Relaxed structures from a DFT study of the etch step (*Si)3Si(OH) + HBr(g) → (*Si)2SiBr(OH) + *SiH (HBr breaking the Si-Si back bond) on Si(111), with one OH on each top Si atom

They can include metastable forms, forms that only their symmetry keeps from distorting, and reference structures, such as a clean host or a free molecule. Many lattices were held, and may come from another functional. Learned potentials proposed many of the starting structures, and made any amorphous part.

A slab (1 Br, 19 H, 9 O and 54 Si atoms), relaxed in r2SCAN+rVV10 with the first 27 atoms held:
83
Lattice="11.531 0 0 -5.7655 9.9861 0 0 0 27.5" pbc="T T F"
H 1.922 1.11 6
H 5.765 1.11 6
H 9.609 1.11 6
H 0 4.439 6
H 3.843 4.439 6
H 7.687 4.439 6
H -1.922 7.767 6
H 1.922 7.767 6
H 5.765 7.767 6
Si 1.922 1.11 7.495
Si 5.765 1.11 7.495
Si 9.609 1.11 7.495
Si 0 4.438 7.495
Si 3.844 4.438 7.495
Si 7.687 4.438 7.495
Si -1.922 7.767 7.495
Si 1.922 7.767 7.495
Si 5.766 7.767 7.495
Si 0 0 8.28
Si 3.844 0 8.28
Si 7.687 0 8.28
Si -1.922 3.329 8.28
Si 1.922 3.329 8.28
Si 5.766 3.329 8.28
Si -3.844 6.657 8.28
Si 0 6.657 8.28
Si 3.844 6.657 8.28
Si 1.929 3.335 10.616
Si 5.768 3.326 10.615
Si 9.594 3.337 10.611
Si -3.827 6.672 10.642
Si 0.002 6.661 10.629
Si 3.848 6.663 10.625
Si -1.931 9.982 10.643
Si 1.92 9.976 10.633
Si 5.768 9.96 10.629
Si -0.01 2.213 11.319
Si 3.848 2.223 11.404
Si 7.685 2.213 11.396
Si -1.908 5.542 11.427
Si 5.778 5.546 11.372
Si 1.927 5.551 11.401
Si -0.007 8.876 11.433
Si 3.842 8.873 11.44
Si -3.844 8.883 11.496
Si -0.061 2.2 13.632
Si 7.672 2.199 13.74
Si 1.942 5.533 13.748
Si 5.797 5.529 13.701
Si 3.862 2.233 13.758
Si -1.9 5.524 13.788
Si 3.836 8.846 13.807
Si -0.02 8.856 13.793
Si -3.859 8.863 13.902
Si 1.879 1.183 14.423
Si 5.762 1.088 14.549
Si 9.59 1.092 14.523
Si 0.043 4.368 14.49
Si 7.698 4.406 14.524
Si 3.884 4.453 14.526
Si -1.916 7.721 14.622
Si 1.899 7.733 14.559
Si 5.737 7.691 14.592
O 0.193 4.012 16.138
O 5.78 1.013 16.209
O 9.646 1.094 16.184
O 1.736 1.541 16.151
O 7.685 4.264 16.188
O 3.943 4.416 16.189
O 5.657 7.359 16.212
O 1.871 7.549 16.212
O -1.87 7.5 16.256
H 1.197 2.332 16.385
H 9.415 1.926 16.614
H 4.229 5.245 16.597
H 5.717 1.854 16.676
H 0.372 4.764 16.718
H 7.708 5.096 16.677
H 1.754 8.351 16.736
H 6.08 7.996 16.831
H -2.373 8.12 16.826
H 1.712 0.735 16.894
Br -3.992 9.269 17.991

A slab (1 Br, 19 H, 9 O and 54 Si atoms), relaxed in r2SCAN+rVV10 with the first 27 atoms held:
83
Lattice="11.531 0 0 -5.7655 9.9861 0 0 0 27.5" pbc="T T F"
H 1.922 1.11 6
H 5.765 1.11 6
H 9.609 1.11 6
H 0 4.439 6
H 3.843 4.439 6
H 7.687 4.439 6
H -1.922 7.767 6
H 1.922 7.767 6
H 5.765 7.767 6
Si 1.922 1.11 7.495
Si 5.765 1.11 7.495
Si 9.609 1.11 7.495
Si 0 4.438 7.495
Si 3.844 4.438 7.495
Si 7.687 4.438 7.495
Si -1.922 7.767 7.495
Si 1.922 7.767 7.495
Si 5.766 7.767 7.495
Si 0 0 8.28
Si 3.844 0 8.28
Si 7.687 0 8.28
Si -1.922 3.329 8.28
Si 1.922 3.329 8.28
Si 5.766 3.329 8.28
Si -3.844 6.657 8.28
Si 0 6.657 8.28
Si 3.844 6.657 8.28
Si 3.861 0.044 10.636
Si 11.517 0.002 10.624
Si 1.911 3.326 10.649
Si 9.603 3.311 10.618
Si 5.753 3.351 10.638
Si 3.857 6.65 10.64
Si -3.805 6.68 10.575
Si 0.043 6.651 10.641
Si 1.918 9.978 10.627
Si -1.908 5.543 11.332
Si -3.829 8.888 11.333
Si -0.014 2.211 11.436
Si 7.667 2.215 11.389
Si 5.832 5.59 11.369
Si -0.006 8.876 11.417
Si 3.838 8.868 11.424
Si 3.832 2.258 11.499
Si 1.957 5.524 11.496
Si -2.036 5.51 13.646
Si -3.882 8.772 13.644
Si 7.622 2.158 13.73
Si 5.812 5.571 13.708
Si -0.056 2.169 13.798
H 4.513 4.842 13.825
Si -0.037 8.83 13.77
Si 3.806 8.826 13.782
Si 3.753 2.125 13.888
Si 1.824 5.504 13.885
Si 1.829 0.923 14.523
Si 9.533 1.059 14.542
Si -0.176 4.425 14.487
Si 7.648 4.358 14.506
Si -1.971 7.687 14.482
Si 5.755 7.754 14.543
Si 5.724 1.049 14.58
Si 1.882 7.74 14.604
Si 3.1 3.987 15.2
O -1.976 7.461 16.141
O 1.78 0.57 16.16
O 5.805 0.941 16.243
O 9.467 0.989 16.207
O 7.822 4.239 16.162
O -0.302 4.475 16.176
O 5.951 7.846 16.19
O 2.053 3.289 16.295
O 1.862 7.729 16.262
H -0.682 5.297 16.518
H 6.332 8.69 16.479
H 9.314 1.836 16.646
H 1.265 3.812 16.559
H 1.834 1.392 16.676
H 5.845 1.784 16.711
Br 4.58 4.849 16.691
H 7.652 5.05 16.656
H -1.967 8.264 16.675
H 2.074 8.565 16.695
